First-principles data

HSE run on trigonal BiCuAuIn (space group P3m1) (remark: doubtful: it includes the strain energy of another functional's geometry) finished: formation energy from the elements = -0.08 eV atom⁻¹
HISS run on trigonal VWS3Se (space group P3m1), P dopant on a S site (P_S) (site 1 of 6), site fraction 1/18 finished: net spin magnetic moment per cell = 6.087 μB, highest spin magnetic moment among all atomic sites = 1.194 μB
SevenNet-0 (machine-learned potential) run on rhombohedral Pd4HfSc3 (space group R-3m) finished: mean atomic volume = 18.4 Å³ per atom
mBEEF run on trigonal Fe6BSi2 (space group P31m) finished: density of states within about 0.4 eV of the Fermi energy = 0.466 states/eV per atom, spin polarization near the Fermi level = -52.93 %, highest spin magnetic moment among all atomic sites = 2.371 μB
BLYP run on Pb7S5Se2 (space group P-1), Au substituting for Pb (site 1 of 4), 1 in 14 finished: calculated largest gap near E_F = 0.649 eV, calculated HOMO-LUMO energy gap ΔE_HL = 0.000 eV
r²SCAN run on monoclinic Cd2Cu2Ba2S5(100) surface (space group C2/m), film 6.6 angstroms in thickness finished: E_surf = 0.55 J m-2
r²SCAN-L run on tetragonal CoRhScSi2 (space group I-4m2) (remark: doubtful: it includes the strain energy of another functional's geometry) finished: formation energy from the elements = -0.81 eV atom⁻¹
r²SCAN run on tetragonal Al9NiRu2Ti4 (space group P4mm), neutral Ti vacancy (VTi) (site 4 of 4), supercell size: 32 atoms finished: average nearest-neighbor outward relaxation at the defect site = -0.098 Å, maximum change in position of a host atom = 0.579 Å
r²SCAN+D3(BJ)-ATM run on tetragonal B3N2P(100) surface (space group I-4m2), film 8.3 angstroms in thickness finished: E_surf = 1.33 J m-2
r²SCAN run on Sr2MnO3F (space group P4/nmm) (remark: not the ground state) finished: unit-cell parameter a = 3.794 Å, c-axis length = 13.43 Å
sX-LDA run on orthorhombic Mo3WS4Te4 (space group Pmm2), neutral Te vacancy (VTe) (next to 2 Mo and 1 W), supercell size: 24 atoms finished: calculated largest gap near E_F = 0.251 eV, calculated HOMO-LUMO energy gap ΔE_HL = 0.251 eV
GGA-PBEsol run on orthorhombic InScMgS4 (space group Imma), Se dopant on a S site (SeS) (next to 1 In, 2 Mg and 1 Sc), site fraction 1/16 finished: substitutional energy = 0.44 eV
vdW-DF3-opt1 run on tetragonal CuNiCaSi2 (space group I-4m2) finished: density of states within about 0.4 eV of the Fermi energy = 0.479 states/eV per atom
HSE run on orthorhombic CrZnScO4 (space group Imma), neutral Sc antisite on the Zn site (ScZn), supercell size: 28 atoms finished: calculated largest gap near E_F = 3.831 eV, calculated HOMO-LUMO energy gap ΔE_HL = 0.000 eV
PET-MAD-S 1.6 (machine-learned potential) run on tetragonal La2Mg3Ba (space group P4/mmm) finished: bulk modulus K = 25 GPa
HSE run on rhombohedral Sn4ZnRh2(10-11) surface (space group R-3m), film 3.7 angstroms in thickness finished: density of states within about 0.2 eV of the Fermi energy = 0.544 states/eV per atom
HSE12s run on TiS3, two-dimensional crystal finished: ionization energy = 5.82 eV
r²SCAN run on triclinic Cd4Mg2Te3Se3 (space group P1) finished: mean atomic volume = 31.2 Å³ per atom
optPBE-vdW run on tetragonal Al5Cu2Ni2Co(110) surface (space group P4mm), film 8.2 angstroms in thickness finished: density of states within about 0.2 eV of the Fermi energy = 0.434 states/eV per atom, highest spin magnetic moment among all atomic sites = 0.490 μB
GGA-PBEsol run on tetragonal RhRuSrP2 (space group I-4m2), Zr dopant on a Sr site (ZrSr), site fraction 1/5 finished: substitutional energy = 1.92 eV
LDA run on h-BN (space group P63/mmc), two-dimensional crystal, N = 5 layers finished: electron affinity = 2.03 eV [observed: BN (cubic, F-43m): electron affinity = -0.3 eV]
LDA run on monoclinic AlLa2Si(100) surface (space group P21/m), film 5.8 angstroms in thickness finished: E_vac − E_F = 3.43 eV
HSEsol run on rhombohedral AlYCO(11-20) surface (space group R-3m), film 5.2 angstroms in thickness finished: ionization energy = 3.60 eV
GGA-PBEsol run on trigonal CV2 (space group P-3m1), Cl dopant on a C site (Cl_C), site fraction 1/9 finished: density of states within about 0.4 eV of the Fermi energy = 0.636 states/eV per atom